VMgO3 (space group Cmcm), (110) surface, 4.7 Å film by HSE06 hybrid DFT → electron affinity (EA) 2.3 eV
ordered In0.4Ga0.6As0.2Sb0.8 (space group R3m), (11-20) surface, 6.6 Å film by HSE06 hybrid DFT → electron affinity (EA) 4.3 eV
UB2O6 (uranyl metaborate) (space group C2/c), nanosheet, 2 layers by EV93 → electron affinity (EA) 5.1 eV
Mg2GeSi2O8 (space group C2/m), (001) surface, 15.2 Å film by r2SCAN meta-GGA → electron affinity (EA) 3.7 eV